With HSE06 hybrid DFT, we obtain for a missing nitrogen atom adjacent to a hydrogen interstitial in wurtzite GaN (charge +1, spin 1/2, about Cs symmetry, nucleus: Ga with 4 N at 1.94 to 1.95 Å, 3.12 Å from the atom with the most spin, mean of 2 alike) (remark: this charge is never the stable one; the isotropic part lacks core polarization) a ⁶⁹Ga isotropic hyperfine coupling of 49.2 MHz and a Ga-69 dipolar hyperfine constant A_dip (A∥ = A_iso + 2A_dip) of 2.81 MHz.
Calculations on substitutional nitrogen on the arsenic site adjacent to a missing gallium atom in ZB GaAs (charge -2, spin 1/2, about C1 symmetry, nucleus: Ga with 4 As at 2.46 to 2.50 Å, 2.47 Å from the atom with the most spin) with PBEsol on HSE06 geometries (remark: the isotropic part lacks core polarization) yield a ⁶⁹Ga isotropic hyperfine coupling of 37.1 MHz and a Ga-69 dipolar hyperfine constant A_dip (A∥ = A_iso + 2A_dip) of 8.22 MHz.
Calculations on substitutional lithium on the zinc site in InGaZnO₄ in #10 (Ga and Zn ordered in rows, charge 0, spin 1/2, about C1 symmetry, nucleus: Ga with 4 O at 1.84 to 1.87 Å, 2.66 Å from the atom with the most spin) with r2SCAN on HSE06 geometries (remark: the isotropic part lacks core polarization; in a test radical the isotropic part was over 25% off the all-electron value) yield a ⁶⁹Ga isotropic hyperfine coupling of -31.8 MHz and a Ga-69 dipolar hyperfine constant A_dip (A∥ = A_iso + 2A_dip) of -0.38 MHz.
With HSE06 hybrid DFT, we obtain for substitutional aluminum on the gallium site adjacent to interstitial oxygen in beta-Ga₂O₃ (charge -1, spin 1/2, on the Ga site with 6 O at a mean 2.00 Å, about C1 symmetry, nucleus: Ga with 5 O at 1.87 to 2.00 Å, 2.0 Å from the atom with the most spin) (remark: this charge is never the stable one; the isotropic part lacks core polarization) a ⁶⁹Ga isotropic hyperfine coupling of -79.9 MHz and a Ga-69 dipolar hyperfine constant A_dip (A∥ = A_iso + 2A_dip) of -1.41 MHz.
Calculations on a missing gallium atom in zincblende GaP (charge -2, spin 1/2, about C3v symmetry, nucleus: Ga with 4 P at 2.36 to 2.37 Å, 5.93 Å from the atom with the most spin, mean of 3 alike) with HSE06 hybrid DFT (remark: the isotropic part lacks core polarization) yield a ⁶⁹Ga isotropic hyperfine coupling of 8.01 MHz and a Ga-69 dipolar hyperfine constant A_dip (A∥ = A_iso + 2A_dip) of 2.39 MHz.